Compound & Space group & Functional & Result \\
\hline
GaAlBAs$_{3}$ & Cm & rev-vdW-DF2 & calculated E$_{g}$ 0.00 eV \\
K$_{3}$TaO$_{8}$ & I-42m & r2SCAN+D3(BJ)-ATM & lowest optical phonon frequency at Γ (imaginary shown as negative) 45.81 cm-1; ε$_{∞}$ (isotropic average) 2.630; n$_{∞}$ (orientational average) 1.622; birefringence (n$_{e}$ − n$_{o}$) 0.022 \\
Mn2Ni3Au3 & P-4m2 & MACE-MPA-0 (machine-learned potential) & second-order elastic constant C$_{44}$ 70.92 GPa \\
Zn2AsBr & P3m1 & PBE+D3(BJ) & cell length a 4.140 Å; cell parameter along the c axis 20.51 Å; density ρ 4.673 g/cm3; average nearest-neighbor distance ⟨d$_{NN}$⟩ 2.436 Å \\